First-principles data

| Formula | Space group | Functional | Density [g/cm3] | Signed distance to the hull of all other phases (positive above) [meV/atom] |
|---|---|---|---|---|
| ordered SrSn0.5Ge1.5P3O12 | Cc, No. 9 | r2SCANh | 4.06 | 12 |